At the optB86b-vdW on r²SCAN geometries level, Si on Al's site in AuAl2 in Fm-3m (remark: not checked against measurements) shows a solution energy (against bulk Si and bulk Al) of 0.95 eV.

According to PBEsol on r²SCAN geometries, a $\mathrm{Ir_{C}}$ center in Mo$_2$C in Pbcn, no. 60 (remark: not checked against measurements) has a solution energy (against bulk Ir and diamond) of 5.34 eV.

According to RPBE on r²SCAN geometries, a $\mathrm{Os_{Al}}$ center in NiAl in Pm-3m, no. 221 (remark: not checked against measurements) has a solution energy (against bulk Os and bulk Al) of 2.45 eV.

At the optB86b-vdW on r²SCAN geometries level, a $\mathrm{Ti_{Si}}$ center in IrSi in Pnma, no. 62 (remark: not checked against measurements) shows a solution energy (against bulk Ti and bulk Si) of 0.35 eV.

According to DFT-r2SCAN, a $\mathrm{Bi_{Mo}}$ center in Mo$_3$Al in Pm-3n, no. 223 (rich limits from the elemental reference phases or the onset of spontaneous vacancy formation, neglecting secondary compound phases) (remark: not checked against measurements) has a solution energy (Mo-rich, Bi from bulk Bi) of 4.16 eV and a solution energy (Al-rich, Bi from bulk Bi) of 3.82 eV.

According to DFT-r2SCAN, Zn on Ru's site in Ru2Al3 in I4/mmm (remark: not checked against measurements) has a solution energy (against bulk Zn and bulk Ru) of 1.62 eV.

At the optB86b-vdW on r²SCAN geometries level, a $\mathrm{Co_{Mo}}$ center in Mo$_3$Si in Pm-3n, no. 223 (rich limits from the elemental reference phases or the onset of spontaneous vacancy formation, neglecting secondary compound phases) (remark: not checked against measurements) shows a solution energy (Mo-rich, Co from bulk Co) of 1.08 eV and a solution energy (Si-rich, Co from bulk Co) of 0.68 eV.

According to optB86b-vdW on r²SCAN geometries, a $\mathrm{Sn_{V}}$ center in VN in P-6m2, no. 187 (rich limits from the elemental reference phases or the onset of spontaneous vacancy formation, neglecting secondary compound phases) (remark: not checked against measurements) has a solution energy (V-rich, Sn from bulk Sn) of 6.75 eV and a solution energy (N-rich, Sn from bulk Sn) of 4.01 eV.

According to DFT-r2SCAN, a $\mathrm{Pd_{i}}$ center in Zr in P6$_3$/mmc, no. 194 (remark: not checked against measurements) has a solution energy (against bulk Pd) of 0.79 eV.

According to DFT-r2SCAN, a $\mathrm{In_{Rh}}$ center in RhAl in Pm-3m, no. 221 (rich limits from the elemental reference phases or the onset of spontaneous vacancy formation, neglecting secondary compound phases) (remark: not checked against measurements; may not be converged with the cell's size) has a solution energy (Rh-rich, In from bulk In) of 4.32 eV and a solution energy (Al-rich, In from bulk In) of 2.54 eV.

At the PBEsol on r²SCAN geometries level, a $\mathrm{Ca_{Hf}}$ center in HfC in Fm-3m, no. 225 (rich limits from the elemental reference phases or the onset of spontaneous vacancy formation, neglecting secondary compound phases) (remark: not checked against measurements) shows a solution energy (Hf-rich, Ca from bulk Ca) of 3.74 eV and a solution energy (C-rich, Ca from bulk Ca) of 2.52 eV.

According to r²SCAN+rVV10 on rescaled r²SCAN geometries, a $\mathrm{B_{i}}$ center in TaN in P-62m, no. 189 (most stable site, B taken from α-rhombohedral B) (remark: not checked against measurements) has a solution energy (without zero-point energy) of 3.41 eV.

At the DFT-r2SCAN level, amorphous SiO$_2$ with one OH group to six Si, containing one interstitial Ag atom (q = +2, E$_F$ = E$_g$/2 above the VBM, average of the lowest-energy sites of all cells) (remark: not checked against measurements; the glass is a bond-switching model; an electronic state is unsure) shows a solution energy (against bulk Ag) of 5.30 eV and a solution energy (against a free Ag atom) of 2.42 eV.

According to RPBE on r²SCAN geometries, vanadium incorporated on the molybdenum sublattice in MoSi$_2$ in I4/mmm, no. 139 (rich limits from the elemental reference phases or the onset of spontaneous vacancy formation, neglecting secondary compound phases) (remark: not checked against measurements; may not be converged with the cell's size) has a solution energy (Mo-rich, V from bulk V) of 0.15 eV and a solution energy (Si-rich, V from bulk V) of -1.23 eV.

At the RPBE on rescaled r²SCAN geometries level, P at a vacancy trap on the Al sublattice of Ni$_3$Al in Pm-3m, no. 221 (P coordinated by 12 Ni, vacancy formation energy included, P referenced to P2 gas and removed Al to elemental Al) (remark: not checked against measurements; run without spin, though r2SCAN would give the crystal moments) shows a solution energy (without zero-point energy) of -0.06 eV and a solution energy (with zero-point energy from r2SCAN) of -0.06 eV.

At the PBEsol on r²SCAN geometries level, Ge interstitial in a-Ru$_{80}$P$_{20}$ (relaxed from the largest voids, site-averaged) (remark: not checked against measurements; a learned potential made the glass) shows a solution energy (against bulk Ge) of 0.03 eV.

According to DFT-r2SCAN, Rh on Si's site in Ni2Si in Pnma (rich limits set by the pure elements or spontaneous vacancies, ignoring other compounds) (remark: not checked against measurements) has a solution energy (Ni-rich, Rh from bulk Rh) of 0.73 eV and a solution energy (Si-rich, Rh from bulk Rh) of 2.31 eV.

According to optB86b-vdW on r²SCAN geometries, Bi on N's site in TiN in Fm-3m (rich limits set by the pure elements or spontaneous vacancies, ignoring other compounds) (remark: not checked against measurements) has a solution energy (Ti-rich, Bi from bulk Bi) of 9.81 eV and a solution energy (N-rich, Bi from bulk Bi) of 12.33 eV.

At the RPBE on r²SCAN geometries level, a $\mathrm{Cr_{i}}$ center in NbB$_2$ in P6/mmm, no. 191 (remark: not checked against measurements; it pushes an atom of B off its site) shows a solution energy (against bulk Cr) of 6.83 eV.

At the optB86b-vdW on r²SCAN geometries level, a $\mathrm{Nb_{Si}}$ center in NiSi$_2$ in Fm-3m, no. 225 (remark: not checked against measurements) shows a solution energy (against bulk Nb and bulk Si) of 0.61 eV.

At the optB86b-vdW on r²SCAN geometries level, a $\mathrm{Na_{Ru}}$ center in RuSi in Pm-3m, no. 221 (remark: not checked against measurements) shows a solution energy (against bulk Na and bulk Ru) of 3.84 eV.

At the optB86b-vdW on r²SCAN geometries level, interstitial Pt in Ti2CN in I41/amd (an ordered alloy) (remark: not checked against measurements; it pushes an atom of N off its site) shows a solution energy (against bulk Pt) of 9.02 eV.

According to PBEsol on rescaled r²SCAN geometries, interstitial O in TiTaN2 in I41/amd (most stable site, O next to 2 Ti and 2 Ta and 4 N, O taken from O2 gas) (remark: not checked against measurements; the real crystal is probably full of vacancies, unlike this ideal one) has a solution energy (without zero-point energy) of 1.39 eV and a solution energy (with zero-point energy from r2SCAN) of 1.46 eV.

According to RPBE on rescaled r²SCAN geometries, a $\mathrm{I_{i}}$ center in TiSi in Pnma, no. 62 (I at its most stable position, relative to I2 gas) (remark: not checked against measurements; the lowest interstitial has a host atom off its site, which may take a high barrier to reach; in the undisturbed crystal it would dissolve less, bind to vacancies much more strongly and perhaps move faster; the small cell strains the interstitial, raising its energy) has a solution energy (without zero-point energy) of 8.03 eV and a solution energy (with zero-point energy from r2SCAN) of 8.05 eV.